Zr2VCo2Cu (space group P21/m, #11)
functional: GGA-PBEsol
computed electronic band gap: 0.00 eV

Zn3CuS4 (space group P-43m, #215), +1% [111] uniaxial strain
functional: GGA-PBEsol
average volume per atom: 18.7 Å3/atom

WMo2O6 (space group C222, #21)
functional: GGA-PBEsol
density of states within about 0.2 eV of the Fermi energy: 0.643 states/eV per atom

InAs (space group Fm-3m, #225), in the InSb lattice
functional: r2SCAN meta-GGA
density of states within about 0.2 eV of the Fermi energy: 0.731 states/eV per atom
average Fermi velocity: 6.960 10⁵ m/s

Mg2SnTe4 (space group I-42m, #121)
functional: HSE06 hybrid DFT
computed minimum direct band gap: 2.122 eV
G_H: 10.36 GPa
polycrystalline Young's modulus (Hill): 26.57 GPa
second-order elastic constant C11: 28.37 GPa
second-order elastic constant C12: 11.46 GPa
second-order elastic constant C13: 18.95 GPa

La5Ag4Al (space group P4/mmm, #123)
functional: PET-OMAD-S (machine-learned potential)
second-order elastic constant C44: 22.56 GPa
Poisson's ratio (Voigt–Reuss–Hill average): 0.420

Ni5In (space group Cmmm, #65), ferromagnetic order
functional: r2SCAN-L
density of states within about 0.4 eV of the Fermi energy: 1.151 states/eV per atom
spin polarisation near the Fermi level: -44.22 %
largest local magnetic moment (spin contribution): 0.394 μ_B

Sr8InN4 (space group R-3m)
functional: r2SCAN meta-GGA
crystal density: 3.554 g cm⁻³
average nearest-neighbour interatomic distance: 2.666 Å
lattice parameter along the a axis: 7.716 Å
unit-cell parameter c: 23.70 Å
avg. NN distance at the In site (6 neighbors): 3.402 Å

Rh4AuMg3 (space group I4/mmm, #139)
functional: DFT-LDA
density of states within about 0.4 eV of the Fermi energy: 0.780 states/eV per atom

Sr2SnS3 (space group C2/c, #15)
functional: HSE06 hybrid DFT
crystal density: 4.043 g cm⁻³
average nearest-neighbour interatomic distance: 2.971 Å
lattice parameter along the a axis: 7.330 Å
lattice parameter b: 12.67 Å
unit-cell parameter c: 7.322 Å
conventional-cell β: 109.5 deg

Mn5In (space group Cmmm, #65), +2% [010] uniaxial strain, lateral dimensions fixed
functional: GGA-PBEsol
average nearest-neighbour interatomic distance: 2.425 Å
minimum first-shell distance around Mn: 2.283 Å
largest Mn–ligand distance in the first coordination shell: 2.731 Å

TiNb5B3 (space group R3, #146)
functional: r2SCAN meta-GGA
ΔH_f: -0.34 eV per atom